[MACE-MPA-0 (machine-learned potential)] Ni7Au (space group Fm-3m, cubic): G_Hill = 84.37 GPa, aggregate Young's modulus Y (VRH) = 220.7 GPa, C11 = 257.2 GPa, C12 = 158.2 GPa, C44 = 120.6 GPa, VRH Poisson's ratio = 0.308
[DFT-PBE] SnOS (space group P2_13, cubic): G_Hill = 10.75 GPa, aggregate Young's modulus Y (VRH) = 31.04 GPa, C11 = 101.4 GPa, C12 = 88.90 GPa, C44 = 15.41 GPa, VRH Poisson's ratio = 0.444
[DFT-PBE] CoSb3 (space group Im-3): G_Hill = 57.96 GPa, aggregate Young's modulus Y (VRH) = 141.7 GPa, C11 = 182.3 GPa, C12 = 36.35 GPa, C44 = 49.64 GPa, VRH Poisson's ratio = 0.222 [experiment: shear modulus = 60 GPa (skutterudite, 298 K, 99% dense), Young's modulus = 136 GPa (skutterudite, 298 K, 99% dense), Poisson's ratio = 0.2 (skutterudite, 298 K, 99% dense)]
[PET-MAD-S 1.6 (machine-learned potential)] KSc2AgTe4 (space group P2/m, monoclinic): G_Hill = 13.22 GPa, aggregate Young's modulus Y (VRH) = 35.38 GPa
[DFT-PBE] Ca2BiNbO6 (space group Amm2): G_Hill = 13.22 GPa, aggregate Young's modulus Y (VRH) = 36.21 GPa, VRH Poisson's ratio = 0.369, polycrystalline longitudinal elastic wave velocity v_l = 4.180 km/s, isotropic aggregate V_S = 1.904 km/s
[PET-OMat-S (machine-learned potential)] ZrTiPdSi3 (space group Amm2): G_Hill = 54.25 GPa, aggregate Young's modulus Y (VRH) = 142.1 GPa, VRH Poisson's ratio = 0.310, polycrystalline longitudinal elastic wave velocity v_l = 5.884 km/s, isotropic aggregate V_S = 3.088 km/s, θ_D from the mean sound velocity = 407.7 K
[PET-MAD-S 1.6 (machine-learned potential)] ordered Cs1.5Rb0.5LiInI6 (space group R3m, rhombohedral): G_Hill = 6.40 GPa, aggregate Young's modulus Y (VRH) = 16.54 GPa, C11 = 26.97 GPa, C12 = 8.65 GPa, C13 = 5.68 GPa, C33 = 25.15 GPa
[DFT-PBE] zinc-blende GaP (space group F-43m): G_Hill = 49.08 GPa, aggregate Young's modulus Y (VRH) = 122.0 GPa, C11 = 125.1 GPa, C12 = 55.86 GPa, C44 = 61.99 GPa, VRH Poisson's ratio = 0.242 [experiment: shear modulus = 56 GPa (polycrystal, 298 K), Young's modulus = 142.9 GPa (zincblende, isotropic polycrystal average), C11 = 141.2 GPa (zincblende, single crystal, 300 K, n-type, 1-8e16 cm-3), C12 = 62.53 GPa (zincblende, single crystal, 300 K, n-type, 1-8e16 cm-3), C44 = 70 GPa, Poisson's ratio = 0.31 (single crystal)]
[DFT-PBE] 3C-SiC (space group F-43m, cubic): G_Hill = 189.8 GPa, aggregate Young's modulus Y (VRH) = 439.5 GPa, C11 = 389.1 GPa, C12 = 126.5 GPa, C44 = 243.1 GPa [experiment: shear modulus = 168.3 GPa (β, cubic), Young's modulus = 448 GPa (3C), C11 = 390 GPa (cubic), C12 = 142 GPa (cubic), C44 = 256 GPa (β, single crystal, 298 K)]
[MACE-MPA-0 (machine-learned potential)] Co5Pd3 (space group P-6m2, hexagonal): G_Hill = 68.18 GPa, aggregate Young's modulus Y (VRH) = 181.2 GPa, C11 = 292.7 GPa, C12 = 147.8 GPa, C13 = 100.7 GPa, C33 = 307.0 GPa
[DFT (LDA)] MgSnN2 (space group R3m, rhombohedral): G_Hill = 57.74 GPa, aggregate Young's modulus Y (VRH) = 150.9 GPa, C11 = 240.6 GPa, C12 = 93.59 GPa, C13 = 64.91 GPa, C33 = 242.4 GPa
[DFT-PBE] ScY2AlO6 (space group R3): G_Hill = 70.99 GPa, aggregate Young's modulus Y (VRH) = 185.3 GPa, C11 = 289.8 GPa, C12 = 140.4 GPa, C13 = 101.3 GPa